Simulation summary

At the r2SCAN level, Mo2W2TaC5 (P3m1, trigonal) shows a density of states within about 0.4 eV of the Fermi level of 0.276 states/eV per atom.